First-principles data

SiH3CH3* → CH3* + SiH3* on tetragonal MoSi2(112) (Si-terminated) with 5.6 I/nm² preadsorbed, 1.24 nm² cell
functional: RPBE//rev-vdW-DF2
remark: the surface itself rearranges; the barrier may be far too high, as the path may not begin at the reactant's lowest pose; the layer rearranges into a higher form than its reference, and a lower one may exist; the search may have missed a lower arrangement of the layer
reverse activation energy relative to the separately adsorbed products: 1.79 eV